α-cristobalite SiO2(101) with 4.9 single silanols per nm², C atom (in a molecule with no bond to the surface; bonded to 3 H and C) of intact adsorbed EtCOOH, coverage 0.61 per nm²
functional: HSE06 ΔSCF on r2SCAN+rVV10 geometries
remark: not checked against measurements
core-level C 1s binding-energy shift (relative to C bonded to 3 H and C in gaseous EtCOOH): -0.31 eV